Simulation summary

1. amorphous InGaZnO4 (a-InGaZnO4), O atom (bonded to 1 In, 1 Ga and 2 Zn; 2.97 Å from the defect) at interstitial H (charge +1; as a hydroxyl; nearest metals Ga at 2.3 Å, Ga at 2.4 Å, Zn at 2.6 Å, Zn at 2.6 Å and Ga at 2.9 Å): DFT-r2SCAN (remark: not checked against measurements; a learned potential made the glass; without the cell's charged background, about 0.2 eV higher per unit of positive charge; with the core hole its sign may differ) initial-state ΔBE(O 1s) vs. the O mean in the defect-free film 0.09 eV, ΔEB(O 1s, initial state) with respect to the same site in the defect-free cell 0.08 eV